DFT results

| Crystal | Case | Functional | Remark | Nuclear quadrupole coupling constant C_Q of ¹⁷O [MHz] |
|---|---|---|---|---|
| amorphous Ga-Zn-O with Ga:Zn = 2:1 | O atom (bonded to 1 Ga and 3 Zn; 3.37 Å from the defect) at interstitial H (charge +1; as a hydroxyl; nearest metals Ga at 2.4 Å, Ga at 2.5 Å, Zn at 2.8 Å, Zn at 2.9 Å and Zn at 3.3 Å) | LAK on r2SCAN geometries | such values missed their lab check; a learned potential made the glass; includes a lasting rearrangement of the glass | 2.43 |
| amorphous InGaZnO4 of low density (4.75 g/cm³) | O atom (bonded to 3 In; 3.47 Å from the defect) at an O vacancy (charge +2; the missing O was bonded to 2 In and 1 Ga; nearest metals Ga at 1.7 Å, In at 2.5 Å, In at 2.7 Å, Zn at 3.1 Å and In at 3.4 Å) | LAK on r2SCAN geometries | such values missed their lab check; a learned potential made the glass | 3.64 |